Computed values

crystal & symmetry & system & method & remark & result \\
\hline
porous organosilicate glass (SiCOH) with two methyl groups to three Si (modelled as Si27C18O45H54) & - & one Ne atom, at one cell's bottleneck, centred 2.89 Å from the nearest atom of the undisturbed glass, closest contact Ne to H 2.91 Å, at the transition state & r2SCAN+rVV10 & the glass is a bond-switching model; a lower path may be missing; the top is approximate, as no saddle converged & Bader charge of Ne -0.01 e; largest displacement of an atom of the glass 0.11 Å; strain energy of the glass 0.00 eV \\
dissociative ionization of gaseous Al(NCO) to Al + NCO⁺ + 2 e⁻ by electron impact & - & - & ωB97M-V//ωB97X-D3(BJ) & not checked against measurements & thermochemical threshold energy at 0 K 17.01 eV \\
XeF2 adsorbed on silicon (100)-(2×1) terminated with one Cl per dimer atom & - & coverage 0.85 per nm², reacted: split into Xe (unbound) and 2 × F (on Si), 2 Xe-F bonds opened & rev-vdW-DF2//r2SCAN+rVV10 & not checked against measurements; other products may be lower & reactive adsorption energy from the gas (negative if exothermic) -5.78 eV \\
GaN & - & Si replacing N, net spin moment: 0 μB for charge +5, 1 μB for charge +4 & hybrid DFT (HSE06) & it has rearranged away from the named sites; one charge is never the lowest (negative U); the same atoms are lower as another defect; an unsure charge correction & transition level above valence band (+5/+4) 0.75 eV; transition level below conduction band (+5/+4) 2.46 eV \\
zinc-blende Si0.5Ge0.5 & F-43m, cubic & C in an interstitial position, chemically ordered alloy, defect charge +1, total spin 1/2, approximate point group C_2v & hybrid DFT (HSE06) & sensitive to the k-mesh & net spin on all the C atoms 0.58 electrons; net spin on all the Ge atoms 0.23 electrons; net spin on all the Si atoms 0.18 electrons \\
the aqueous cleavage of the Si-O bond of Si(OCH3)2(CH=CH2)-OCH3 by acid hydrolysis with H3O⁺ & - & 3 further explicit waters, etchant at 1 mol/L, associative path & LC-ωPBE-D3(BJ)/SMD//B3LYP-D4 & this method missed its lab check; probably too high, as the hydronium must stay beside the bond & Gibbs energy barrier at 25 °C (largest rise from the reactants or any minimum reached first) 81.4 kJ/mol; log10 of the Eyring rate per bond in s⁻¹ (25 °C, 1 mol/L of etchant) -1.5 \\
surface-bound SiCl on the (111) facet of nickel & - & simulation cell of 0.85 nm² in the surface plane & rev-vdW-DF2 & a forced packing, past saturation; lies above a mixture of thinner and denser layers in rev-vdW-DF2 & work function (11.8 per nm²) 5.05 eV; mean Bader charge per adsorbate (11.8 per nm²) 0.37 e \\
polar orthorhombic (Pca21) ZrO2 & - & (111) film at +1% biaxial strain, uniform polarization reversal through the tetragonal structure & DFT-LDA & the same calculation in r2SCAN+rVV10 missed its lab check; real films switch at far lower fields & intrinsic coercive field from the path's steepest slope (forward) 10.4 MV/cm; intrinsic coercive field from the path's steepest slope (backward) 10.4 MV/cm \\
Au & Fm-3m & in tension along [110], other stresses relaxed & DFT (PBEsol) & the same calculation in r2SCAN missed its lab check; so low a stress is rough, and there may be a later peak & ideal tensile strength (first peak of the true stress) 1.36 GPa \\
short-circuited TaN(111)/Al0.67Sc0.33N(0001)/TaN(111) capacitor with a wurtzite film and Ta-terminated electrodes & - & thickness = 8 cation planes, lower-concentration cation in ordered zigzag chains, misfit strain applied to the rock-salt TaN electrodes, abrupt interfaces and a single domain assumed & PBEsol on r2SCAN+rVV10 geometries & not checked against measurements; the electrode is strained by up to 5.4%; a band edge is near the Fermi level in r2SCAN+rVV10, so carriers may spill into the film & out-of-plane electric field in the film (negative if it opposes the polarization) -3.8 MV/cm \\
Hf-alloyed SrTiO3 perovskite with 7 Hf on the Ti sublattice per 8 formula units & - & one stress-free quasi-random supercell, space group: P-1, pseudocubic axes: a ≤ b ≤ c, single domain, temperature: 0 K, strain: fixed & r2SCAN+rVV10 with PBEsol's Born charges and ε∞ & not checked against measurements; omits the quantum motion that keeps real SrTiO3 non-polar & permittivity between fields of ±1 MV/cm (along b) 42.8; polarization induced by 1 MV/cm (along b) 3.70 μC/cm²; energy density stored at 1 MV/cm (along b) 1.83 J/cm³ \\
L12 NbZn3 & Pm-3m & - & rev-vdW-DF2 & not checked against measurements & harmonic free energy of formation at 200 °C -0.125 eV/atom; harmonic free energy of formation at 300 °C -0.117 eV/atom; harmonic free energy of formation at 400 °C -0.108 eV/atom \\
hydroxylated m-HfO2(-111) (2.3 terminal OH/nm², 2.3 bridging OH/nm², 2.3 H2O/nm²) & - & etch step *Hf + *OH + HF(g) + HF(g) → *Hf-F + HF(g) + H2O(g) (HF turning OH into H2O, with a second HF as the proton's relay), lateral cell area of 1.31 nm² & rev-vdW-DF2//r2SCAN+rVV10 & not checked against measurements; a better way to the gas may need less; the product is barely a minimum & desorption energy of both gaseous products 1.93 eV \\
Ge4Se3S & P-1 & As on S's site, an ordered alloy & hybrid DFT (HSE06) & not checked against measurements & highest stable charge 0.00 e; lowest stable charge -1 e \\
gas-phase oxidative addition MoCp2 + SiH4 → MoH(SiH3)Cp2 & - & - & transition-state theory with Eckart tunneling on ωB97M-V//ωB97X-D3(BJ) & this method missed its lab check on rates; spin-contaminated; needs a change of spin, so may be far slower; may be far slower at low pressure & log10 of the rate constant in cm³ molecule⁻¹ s⁻¹ (100 °C, singlet path, high-pressure limit) -18.8; log10 of the rate constant in cm³ molecule⁻¹ s⁻¹ (200 °C, singlet path, high-pressure limit) -17.5; log10 of the rate constant in cm³ molecule⁻¹ s⁻¹ (300 °C, singlet path, high-pressure limit) -16.7; log10 of the rate constant in cm³ molecule⁻¹ s⁻¹ (400 °C, singlet path, high-pressure limit) -16.1 \\
α-cristobalite SiO2(101) with single silanols (one OH per surface Si) at 4.9 per nm² & - & reaction O-H* + VOCl3 → O-VOCl2* + HCl (first ligand exchange), 1.63 nm² slab cell & transition-state theory on rev-vdW-DF2//r2SCAN+rVV10 & r2SCAN+rVV10 missed its lab check on barriers & log10 of the rate of crossing the barrier in s⁻¹ (from the gas at 1 Torr, per free site, 100 °C) -2.2; log10 of the rate of crossing the barrier in s⁻¹ (from the gas at 1 Torr, per free site, 200 °C) -1.7; log10 of the rate of crossing the barrier in s⁻¹ (from the gas at 1 Torr, per free site, 300 °C) -1.4; log10 of the rate of crossing the barrier in s⁻¹ (from the gas at 1 Torr, per free site, 400 °C) -1.2; log10 of the rate constant of crossing the barrier in s⁻¹ (from the adsorbed state, 100 °C) 5.9; log10 of the rate constant of crossing the barrier in s⁻¹ (from the adsorbed state, 200 °C) 7.2 \\
InGaZnO4 in the amorphous state & - & Zn atom (bonded to 3 O; to 4 O without the defect; 2.28 Å from the defect) at an O vacancy (charge 0; the missing O was bonded to 2 Ga and 2 Zn; nearest metals Ga at 1.4 Å, Zn at 1.6 Å, Zn at 2.3 Å, Ga at 2.4 Å and Zn at 3.5 Å) & HSE06 on r2SCAN geometries & such values missed their lab check; a learned potential made the glass & quadrupole coupling C_Q of ⁶⁷Zn 50.2 MHz \\
SiClI2 on the Si-terminated (021) facet of TiSi2 in the C49 structure (axis convention a < c < b) & - & - & r2SCAN+rVV10//rev-vdW-DF2 & the same calculation in rev-vdW-DF2 missed its lab check; the surface itself rearranges; an adsorbate has partly split & formation energy (against HCl(g), SiH4(g), HI(g) and H2(g)) -3.49 eV \\
amorphous In-Ga-Zn oxide (In:Ga:Zn = 2:1:3) & - & O atom (bonded to 1 In, 1 Ga and 2 Zn; 3.38 Å from the defect) at an O vacancy (charge 0; the missing O was bonded to 2 In and 1 Zn; nearest metals Zn at 1.7 Å, In at 1.9 Å, In at 2.1 Å, In at 3.3 Å and Zn at 3.5 Å) & HSE06 on r2SCAN geometries & such values missed their lab check; a learned potential made the glass; it may ionize in a larger cell & quadrupole coupling C_Q of ¹⁷O -1.62 MHz \\
anatase TiO2 & - & P replacing O & DFT (r2SCAN) & - & distance from the P atom to its nearest neighbour, O (charge +7) 1.58 Å; displacement of the P atom from the lattice site (charge +7) 1.89 Å; distance from the P atom to its nearest neighbour, O (charge +5) 1.55 Å; displacement of the P atom from the lattice site (charge +5) 1.44 Å; distance from the P atom to its nearest neighbour, Ti (charge -1) 2.25 Å; displacement of the P atom from the lattice site (charge -1) 0.79 Å \\
4H-SiC (P63mc) with As on 2.78% of the C sites (1.3×10²¹ cm⁻³) & - & periodic array of neutral dopants, site beside 4 Si (hexagonal), at the undoped r2SCAN lattice, site symmetry 3m, no spin-orbit coupling & DFT (r2SCAN) & not checked against measurements; another form is close in energy, and other methods may prefer it & band velocity relative to the undoped band's (corrected for the array's band folding, at the Fermi surface) 0.99; spectral weight kept by the unfolded band (at the Fermi surface) 85 %; share of the band on As (at the Fermi surface) 2.7 %; share of the band on the replaced atom before doping (at the Fermi surface) 0.7 % \\
clean Ru(0001) surface & - & reaction TaCl5 → TaCl4* + Cl* at a full inhibitor layer of aniline (bound by aniline → C6H6N* + ½ H2; 1.9 per nm²), surface cell area 1.57 nm², p = 10 Pa & transition-state theory on rev-vdW-DF2//r2SCAN+rVV10 & not checked against measurements; a higher saddle may lie on the way; the inhibitors move aside, over an unknown barrier; with estimated vibrations & Arrhenius activation energy of the reaction from the adsorbed state (400 °C) 0.19 eV; log10 of the rate constant of the reaction from the adsorbed state in s⁻¹ (400 °C) 11.8; log10 of the reverse rate constant in s⁻¹ (400 °C) 9.8; log10 of the forward rate per site in s⁻¹, ignoring the reverse reaction (400 °C) 4.0 \\
gas-phase DEA reaction BFCl2 + e⁻ → BCl2⁻ + F & - & - & CCSD(T)//ωB97X-D3(BJ) & not checked against measurements & thermochemical threshold energy at 0 K 5.66 eV \\
the gas-phase reaction CH3CH(CH3)CH2CH(CH3)CH3 → CH3CH(CH2)CH3 + CH3CHCH3 & - & - & a collision-limit estimate on ωB97M(2)//PBE0-D3(BJ) with Lindemann falloff & not checked against measurements & log10 of an upper bound on the rate constant in s⁻¹ (300 °C, in 100 Pa of N2) -12.4 \\
gas-phase dissociative electron attachment e⁻ + GeMeF2 → GeF2 + CH3⁻ & - & - & CCSD(T)//ωB97X-D3(BJ) & not checked against measurements & thermochemical threshold energy at 0 K 0.93 eV \\
elementary step SiCl2CH2CHCH2* → CH2CHCH2* + SiCl2* on Si-terminated PtSi(011) (b < a < c setting) & - & - & optB88-vdW//rev-vdW-DF2 & the same calculation in rev-vdW-DF2 missed its lab check & activation barrier from the adsorbed reactant 1.17 eV \\
Cu & Fm-3m & free-standing 1.57 nm diameter [110] nanowire, 43 atoms per repeat & PBEsol on rescaled r2SCAN geometries & - & density of states at the Fermi level 0.285 states/(eV atom) \\
gas-phase DEA reaction GeS2 + e⁻ → GeS⁻ + S & - & - & ωB97M-V//ωB97X-D3(BJ) & not checked against measurements & thermochemical threshold energy at 0 K 2.03 eV \\
rutile MgF2 & - & Fe replacing Mg & DD-RSH-CAM & less sure for a partly filled d or f shell; the carriers may be the host's own; a charge may not be stable; the host's gap may be too wide; this method missed its lab check & transition level above valence band (+3/+1) 1.91 eV; transition level below conduction band (+3/+1) 12.30 eV \\
gas-phase reaction Al(CH3CH(CH2)CH3)2Br → AlH(CH3CH(CH2)CH3)Br + CH3C(CH2)CH3 & - & - & transition-state theory on PBE0-D3(BJ) with Lindemann falloff & the same calculation in ωB97M-V missed its lab check on main-group rates; the saddle lies below the separated products & log10 of the rate constant in s⁻¹ (300 °C, in 100 Pa of N2) 3.1 \\
the gas-phase dissociation BOI⁺ → BI + O⁺ & - & - & ωB97M-V//ωB97X-D3(BJ) & not checked against measurements; unsure, as CCSD(T) disagrees & dissociation energy at 0 K 11.39 eV \\
bare TiN(100) & - & reaction MoO2Cl2 → MoO2Cl* + Cl* at a full inhibitor layer of 1,2,4-triazole (bound by triazole → C2H2N3* + ½ H2; 5.6 per nm²), less one molecule per cell,, 1.78 nm² cell & r2SCAN+rVV10 & not checked against measurements; its electronic state is in doubt & transition-state energy (relative to the separated reactants) -1.18 eV; activation barrier (from the adsorbed state) 0.83 eV; shift of the transition-state energy by the inhibitor (inhibited less uninhibited surface, each at its best site) 2.78 eV; reaction energy (from the separated reactants to the adsorbed products) -1.80 eV \\